Simulation summary

Compound & Symmetry & Case & Method & Calculated E$_{g}$ [eV] & experimental value \\
\hline
F6 K2 Ti1 & P$\bar{3}$m1 & - & HSE03 & 6.71 & - \\
ordered WS$_{0.5}$Se$_{1.5}$ & P3m1 & - & HSE06@PBE & 1.35 & - \\
Ag1 P2 & P2$_{1}$/c & under +4.5% shear between [001] and [010] & PW91 & 0.56 & - \\
Co2SiGe & P4/mmm & -1% uniaxial strain along [110] & LDA (VWN) & 0.00 & - \\
N8 Si3 Zr3 & R3 & - & HSE06@PBE & 3.79 & - \\
Bi1 Cs1 & P2$_{1}$/c & under +6.75% shear between [001] and [010] & HSE06 & 0.74 & - \\
Ca2 O6 Sn1 Zr1 & I4/m & - & PBEsol & 4.20 & - \\
NaInO2 & R-3m & - & PBEsol & 0.86 & NaInO2 (layered structure): band gap 3.9 eV \\
O4 Si1 Zr1 & Cmmm & - & PW91 & 1.47 & O4 Si1 Zr1 (amorphous): band gap 6.0 eV \\
AlB2N3 & R32 & - & HSE06 & 3.44 & - \\
ordered Cd$_{0.5}$Zn$_{0.5}$S & P3m1 & - & PBEsol & 1.25 & - \\
fluorite ZrO$_{2}$ & - & - & PBEsol & 3.33 & band gap 5.8 eV (cubic fluorite, indirect) \\